Computed values

clean Si0.5Ge0.5(001)-2×1, band of the umbrella of GeH3 bonded to Si (one mode per cell) at the reacting site after the step GeH4(g) → GeH3* + H* (at the two atoms of one dimer (bare Si and bare Si)), 2.5 nm² cell by r²SCAN+rVV10 (remark: not checked against measurements; this method's intensities are noisy on Si and Ge, and weak ones by twofold or more; the product may have lower forms) -> integrated IR absorption intensity per cell, polarised along the surface normal 92 km/mol
the reaction Ru(CO)4* → Ru(CO)3* + CO* on Ru(0001) precovered with 3.9 H per nm², 1.02 nm² cell by harmonic transition-state theory on r²SCAN+rVV10//rev-vdW-DF2 (remark: the same calculation in rev-vdW-DF2 missed its lab check on clean surfaces' barriers; the search may have missed a lower arrangement of the layer; an earlier saddle may be higher; may be too fast, as any rise to the separated fragments isn't counted) -> log10 of the reactive sticking coefficient at 300 °C, neglecting site blocking by the layer 0.0
amorphous InGaZnO4 (cooled at 3 K/ps), In atom (bonded to 5 O; 3.41 Å from the defect) at interstitial H (charge -1; as a hydroxyl; nearest metals Ga at 2.4 Å, Ga at 2.4 Å, In at 2.6 Å, In at 2.7 Å and In at 2.9 Å) by LAK on r²SCAN geometries (remark: such values missed their lab check, which had only other elements; a learned potential made the glass; metals trap two of the electrons, and in HSE06 such forms are almost never as stable as charge +1) -> C_Q(¹¹⁵In) 285 MHz
Si₂Ti [#70], suspended 0.57 nm diameter [010]-oriented nanowire, axes chosen so that a < b < c, 15-atom Ti₅Si₁₀ repeat unit by RPBE on rescaled r²SCAN geometries (remark: this method missed its lab check on elements' work functions; partly reconstructed from the ideal cut; counted from a Fermi level inside its gap) -> electron work function 4.34 eV
fluorinated rutile GeO2(110), with 5.6 terminal F and 5.6 bridging F per nm², band of the skeletal bend at Ge bonded to two F and four O (mixed with the symmetric Ge-F stretch of F bonded to two Ge; 3 modes per cell), 1.1 nm² cell by r²SCAN+rVV10 -> portion of the band attributable to the stated motion 58 %
gaseous Hthd, name: 2,2,6,6-tetramethyl-3,5-heptanedione (enol) by PBE0-D3(BJ)//ωB97X-D3(BJ) (remark: this method's mean absolute error is over its lab check's limit; more diffuse functions might bind the anion more; the ion is at best metastable; a dipole-bound anion wouldn't show in this basis) -> adiabatic electron affinity 0.10 eV
amorphous Al2O3 with 7.2 OH per nm², reaction acetone → acetone* (bound by its C and its O), 1.11 nm² cell, gas at 10 Pa by transition-state theory on rev-vdW-DF2//r²SCAN+rVV10 (remark: this method missed its lab check on sticking probabilities; a lower path may exist; includes a surface proton's move; one patch of a glass that a learned potential made; the product can fall back, so it assumes a further step that takes 1 s; the slab has a lower form) -> log10 of the site-normalised net rate (s⁻¹) at 150 °C, parallel reactions not considered -8.6, log10 of the site-normalised net rate (s⁻¹) at 250 °C, parallel reactions not considered -9.9, log10 of the site-normalised net rate (s⁻¹) at 350 °C, parallel reactions not considered -10.8, log10 of the site-normalised net rate (s⁻¹) at 450 °C, parallel reactions not considered -11.4
OH on Se's site in free-standing monolayer 1T-SnSe2 by hybrid DFT (HSE06) (remark: depends on the cell's size; a lower bound, as the guest's own compounds aren't counted; not checked against measurements) -> ΔHf of the neutral defect, Sn-rich, O referenced to O₂ gas and H to H₂ gas -2.25 eV, ΔHf of the neutral defect, Se-rich, O referenced to O₂ gas and H to H₂ gas -1.64 eV
gas-phase dissociation GeHEt⁺ → GeH⁺ + C2H5 by ωB97M-V//ωB97X-D3(BJ) (remark: not checked against measurements) -> energy of dissociation at 0 K 2.04 eV
the gas-phase reaction AsCl2(NiPr2) → AsCl2 + NiPr2 by a collision-limit estimate on PBE0-D3(BJ) (remark: not checked against measurements) -> maximum possible log10 k∞ at 200 °C, k∞ in s⁻¹ -6.0, maximum possible log10 k∞ at 300 °C, k∞ in s⁻¹ -1.5, maximum possible log10 k∞ at 400 °C, k∞ in s⁻¹ 1.7
pseudomorphically strained Al₀.₂₅Ga₀.₇₅N layer on GaN(0001), interface 1 of the stack, GaN (0001) (gallium face) to Al₀.₂₅Ga₀.₇₅N by DFT (r2SCAN) (remark: the alloy is an ordered stand-in; the same calculation in HSE06 missed its lab check) -> valence band offset (VBM of GaN less that of Al0.25Ga0.75N) 0.21 eV
GaAs (F-43m) with Sn replacing 1.56% of the Ga atoms (3.4×10²⁰ cm⁻³), without spin-orbit coupling, periodic arrangement of neutral dopant atoms, undoped bulk r2SCAN cell dimensions by TASK on r²SCAN geometries (remark: not checked against measurements) -> n/ND 1
cyclo[CCHCHCHCHCH] adsorbed on Mo/Si-terminated tetragonal MoSi2(110) by rev-vdW-DF2 (remark: this method missed its lab check) -> ΔEf [CH₄(g)/H₂(g) reference] 5.94 eV
amorphous In-Ga-Zn oxide (In:Ga:Zn = 10:1:1), In atom (bonded to 6 O at 2.09 to 2.27 Å), defect-free, quenched sample 3 by HSE06 on r²SCAN geometries (remark: such values missed their lab check, which had only other elements; a learned potential made the glass) -> C_Q(¹¹⁵In) 242 MHz
β-N₄Si₃ [#176], Ge-for-N substitution, 3-fold Si-coordinated N site, mean distance 1.74 Å, total magnetic moment 1 μB for q = -2 and 0 μB for q = -3 by DFT (r2SCAN) (remark: it has rearranged away from the named sites; one charge is never the lowest (negative U); such values missed their lab check) -> Franck–Condon shift dFC in charge state -2, from the geometry of charge state -3 1.67 eV, S (q = -2, from the q = -3 geometry) 31, effective phonon energy at charge -2, -2/-3 configuration coordinate 50 meV, Franck–Condon shift dFC in charge state -3, from the geometry of charge state -2 1.41 eV, S (q = -3, from the q = -2 geometry) 22, effective phonon energy at charge -3, -2/-3 configuration coordinate 60 meV
rutile O₂Sn, interstitial F, lowest-energy state along the hop path by hybrid DFT (HSE06) (remark: a rival form or path lies close; not checked against measurements) -> relaxation volume in charge state +1 with the Fermi level at the valence band maximum 6.7 Å3, relaxation volume (charge state +1, electron reservoir at the CBM) 15.5 Å3
Σ67 (337)[1-10] symmetric tilt grain boundary in rock-salt TiC by DFT (r2SCAN) -> maximum interstitial hole radius (hole center to nearest nucleus) 1.98 Å
gas-phase dissociation TiCl3(OAc)⁺ → TiCl3 + OAc⁺ (rearranged) by ωB97M-V//ωB97X-D3(BJ) (remark: not checked against measurements) -> energy of dissociation at 0 K 1.29 eV
amorphous SiO2 with 4.1 Si-CH3 per nm², etch step (*O)3Si(CH3) + HCl(g) → (*O)2SiCl(CH3) + *OH (HCl breaking the Si-O back bond), at the Si that starts bonded to O at 1.62, O at 1.64, O at 1.67 and C at 1.85 Å, whose 1.62 Å bond breaks, 1.45 nm² cell by r²SCAN+rVV10 (remark: one patch of a glass that a learned potential made; one site of one small amorphous model; the saddle covers only part of the step) -> change in outward dipole moment per cell from the initial surface to the transition state -0.23 e Å
ZnF2(110), reaction Zn* + 2 F* + SiCl4(g) → Zn vacancy + ZnFCl(g) + SiFCl3(g) at a top Zn atom (originally bonded to 5 F), 1.65 nm² cell by HSE06-D3(BJ)//r²SCAN+rVV10 (remark: r2SCAN+rVV10 missed its lab check on which materials etch) -> net reaction energy per atom removed 2.42 eV
gas-phase reaction cyclo[CH(SiH3)CHCHCHCH] → cyclo[C(SiH2)CHCHCHCH] + H2 by CCSD(T)//PBE0-D3(BJ) (remark: not checked against measurements) -> molar reaction enthalpy at 298 K 183.2 kJ mol⁻¹
gaseous MoF4Cl, name: chlorotetrafluoromolybdenum by r²SCAN-D4//ωB97X-D3(BJ) (remark: not checked against measurements) -> IP_vert 9.58 eV, first adiabatic ionization energy 9.38 eV, vertical electron affinity 2.23 eV, adiabatic electron affinity 3.23 eV, vertical detachment energy of the anion 3.61 eV
PdSi [#62], interstitial O by DFT (r2SCAN) -> point-defect relaxation volume from a 192-site supercell calculation 10.4 Å3, separation between the defect atom and its nearest Si neighbour 1.72 Å, Bader charge of the O defect atom -1.76 e
aqueous equilibrium [Sn(H2O)6]⁴⁺ + Cl⁻ ⇌ [SnCl(H2O)5]³⁺ + H2O by ωB97M-V/SMD//B3LYP-D4 with 12 explicit outer waters (remark: this method missed its lab check; the method's mean absolute error on like measurements is 1.8 log units) -> decadic logarithm of the complexation constant at 25 °C 4.9, standard Gibbs free energy of reaction at 25 °C -27.8 kJ mol⁻¹
conversion of adsorbed Co(tmeda)Cl₂ and adsorbed AlCl₂ to adsorbed Co(tmeda)Cl and adsorbed AlCl₃ on the Al/Co termination of CoAl(110), tmeda: tetramethylethylenediamine by harmonic transition-state theory on RPBE//rev-vdW-DF2 (remark: a lower minimum than the products' lies just after the saddle; only an estimate, as no saddle converged) -> log10 of the reverse rate coefficient in s⁻¹ per surface site at 300 °C, for unit coverages of the reacting species 8.0
single Mo atom on freestanding graphene with a divacancy whose 4 edge carbons each bind a single H by HSE06+rVV10 on r²SCAN+rVV10 geometries (remark: the same calculation in r2SCAN+rVV10 missed its lab check) -> transition-state energy for penetration relative to the free atom 1.79 eV, relative energy of the pass-through transition state (zero: adatom on pristine sheet) 2.06 eV
the gas-phase dissociative electron attachment e⁻ + ScCl2(NCO) → ScCl2⁻ + NCO by CCSD(T)//ωB97X-D3(BJ) (remark: not checked against measurements; spin-contaminated) -> thermochemical threshold Eth(0 K) 3.85 eV
ferroelectric orthorhombic phase of ZrO₂ with 12.5% Si on cation sites, the dopants filling neighbouring cation layers perpendicular to [100] one after another, at zero stress, Zr₂₈Si₄O₆₄ supercell without domain walls, tensor axes: 1 long axis, 3 along P (P = 0 in fluorite) by hybrid DFT (HSE06) (remark: not checked against measurements) -> C44 83 GPa, C55 58 GPa, C66 102 GPa
gas-phase reaction Al(C2H5)2(CH3O) → AlH(C2H5)2 + HCHO by r²SCAN+rVV10//PBE0-D3(BJ) (remark: not checked against measurements) -> molar reaction enthalpy at 298 K 235.9 kJ mol⁻¹
Mo (110), bare, bis(ethylcyclopentadienyl)ruthenium adsorbed on a full inhibitor layer of aniline (bound by aniline → C6H6N* + ½ H2; 2.6 per nm²), slab cell with a surface area of 1.54 nm² by rev-vdW-DF2//r²SCAN+rVV10 (remark: not checked against measurements) -> molecular E_ads, negative for exothermic adsorption -0.69 eV
asymmetric 33.6° grain boundary (-2 -13 5)/(-3 -3 2) (Σ33) in CsCl-type RuAl by RPBE (remark: not checked against measurements) -> grain-boundary energy γGB 1.49 J/m²
Co(cyclo[C(CHCH3)CHCHCHCH])(EtCp) adsorbed on Si-terminated CoSi2(111) precovered with 16.1 Si per nm², lateral cell area: 1.49 nm² by rev-vdW-DF2 -> q_ads (Bader) -0.83 e, adsorbate-induced work function change -1.03 eV, highest adsorbate normal-mode frequency (harmonic approximation) 3150 cm^-1